Computed values

1. substitutional Mo at a top-layer Al site of the Al/Co-terminated CoAl(110) surface: BEEF-vdW on rescaled rev-vdW-DF2 geometries (remark: the same calculation in rev-vdW-DF2 missed its lab check on pure metals) substitution energy (Mo taken from solid Mo, Al returned to solid Al) 1.56 eV, segregation energy (from the like site 4.1 Å deep, negative if this site is favored) -0.23 eV
2. O substituting for one Zr atom at a depth of 4.3 Å in Si-terminated ZrSi₂(021), axes c < a < b, O relaxes off the site: RPBE on rescaled rev-vdW-DF2 geometries (remark: the same calculation in rev-vdW-DF2 missed its lab check on pure metals) substitution energy (O taken from gaseous H2O minus H2, Zr returned to solid Zr) 4.31 eV, segregation energy (from the like site 4.6 Å deep, negative if this site is favored) -0.18 eV
3. Hf_Nb in Nb(110) (site depth 2.2 Å): BEEF-vdW on rescaled rev-vdW-DF2 geometries (remark: the same calculation in rev-vdW-DF2 missed its lab check on pure metals) substitution energy (Hf taken from solid Hf, Nb returned to solid Nb) 0.24 eV, segregation energy (from the like site 4.6 Å deep, negative if this site is favored) 0.01 eV
4. Si in place of one Ru atom 4.6 Å below the Ru(10-10) surface: rev-vdW-DF2 (remark: this method missed its lab check on pure metals) substitution energy (Si taken from solid Si, Ru returned to solid Ru) -0.29 eV
5. Ga-substituted IrSi(011) (Si-terminated, one Si → Ga, site depth 1.5 Å), lattice parameters b < a < c: rev-vdW-DF2 (remark: this method missed its lab check on pure metals) substitution energy (Ga taken from gaseous GaH3 minus 3/2 H2, Si returned to solid Si) -0.59 eV, segregation energy (from the like site 4.5 Å deep, negative if this site is favored) 0.02 eV
6. Zn_Mo in Mo(110) (site depth 4.4 Å): BEEF-vdW on rescaled rev-vdW-DF2 geometries (remark: the same calculation in rev-vdW-DF2 missed its lab check on pure metals) substitution energy (Zn taken from solid Zn, Mo returned to solid Mo) 0.53 eV
7. Ag-doped Ir(100) (one substitutional Ag in the topmost layer): RPBE on rescaled rev-vdW-DF2 geometries (remark: the same calculation in rev-vdW-DF2 missed its lab check on pure metals; the real surface reconstructs, unlike this one) substitution energy (Ag taken from solid Ag, Ir returned to solid Ir) -0.13 eV, segregation energy (from the like site 3.8 Å deep, negative if this site is favored) -1.59 eV
8. Ge substituting for one Pt atom at a depth of 4.0 Å in Si-terminated PtSi(011), lattice parameters b < a < c: r2SCAN+rVV10 on rescaled rev-vdW-DF2 geometries (remark: the same calculation in rev-vdW-DF2 missed its lab check on pure metals) substitution energy (Ge taken from solid Ge, Pt returned to solid Pt) 3.50 eV
9. single Pd-for-Mo substitution 1.1 Å under the terminating Si plane of tetragonal MoSi₂(112): RPBE on rescaled rev-vdW-DF2 geometries (remark: the same calculation in rev-vdW-DF2 missed its lab check on pure metals; metastable, as a structure with a displaced host atom lies lower) substitution energy (Pd taken from solid Pd, Mo returned to solid Mo) 0.83 eV, segregation energy (from the like site 5.0 Å deep, negative if this site is favored) -0.86 eV
10. O_Rh in Rh(110) (site depth 4.0 Å), O displaced from the lattice site after relaxation: rev-vdW-DF2 (remark: this method missed its lab check on pure metals) substitution energy (O taken from gaseous H2O minus H2, Rh returned to solid Rh) 3.51 eV, segregation energy (from the like site 5.2 Å deep, negative if this site is favored) 0.03 eV
11. W substituting for one Co atom at a depth of 3.8 Å in Si-terminated CoSi₂(111), W displaced from the lattice site after relaxation: RPBE on rescaled rev-vdW-DF2 geometries (remark: the same calculation in rev-vdW-DF2 missed its lab check on pure metals; the thin clean slab is slightly more stable with its upper planes slid) substitution energy (W taken from solid W, Co returned to ferromagnetic solid Co) 2.41 eV
12. substitutional N on the Ti site 4.5 Å below the Si-terminated C49-TiSi₂(021) surface, axes a < c < b, N relaxes off the site: RPBE on rescaled rev-vdW-DF2 geometries (remark: the same calculation in rev-vdW-DF2 missed its lab check on pure metals; the real surface would probably be partly covered by its own adatoms) substitution energy (N taken from gaseous NH3 minus 3/2 H2, Ti returned to solid Ti) 4.08 eV